DFT results

Na₂Mn₂(C₂O₄)₃·2H₂O (space group P2₁/c, no. 14)
functional: r2SCAN+U+rVV10
incompressibility: 32 GPa

Ga₂Ag₂Te₃Se (space group C2, no. 5)
functional: r2SCAN+rVV10
incompressibility: 52 GPa

C₁₃H₁₉NO₄ (space group P2₁, no. 4)
functional: r2SCAN+rVV10
incompressibility: 16 GPa

WYO₄ (space group Cmmm, no. 65)
functional: r2SCAN+U
incompressibility: 195 GPa

Zn₆Ba₃Si₄TeO₂₀ (space group C2/m, no. 12)
functional: r²SCAN
incompressibility: 110 GPa

LaNiB4 (space group I4/mmm)
functional: r²SCAN
incompressibility: 181 GPa

AlAuCuTi (space group F4̄3m, no. 216)
functional: r²SCAN
incompressibility: 153 GPa

In₆Pt₄Sr (space group I4̄2m, no. 121)
functional: r²SCAN
incompressibility: 102 GPa

Y3NiAl3Ge2 (space group P-62m)
functional: r²SCAN
incompressibility: 93 GPa

GaCuSrF₆ (space group C2, no. 5)
functional: r²SCAN
incompressibility: 58 GPa

ScGe3 (space group Cmcm)
functional: r²SCAN
incompressibility: 86 GPa

GaV₄C₂P (space group P6̄m2, no. 187)
functional: r²SCAN
incompressibility: 205 GPa

BaYS2 (space group R-3m)
functional: r2SCAN+rVV10
incompressibility: 71 GPa

CuMg2(PO4)2 (space group P-1)
functional: r²SCAN
incompressibility: 92 GPa

CaAl11 (space group I41/amd)
functional: r²SCAN
incompressibility: 75 GPa

SnRhNd (space group P6̄2m, no. 189)
functional: r²SCAN
incompressibility: 108 GPa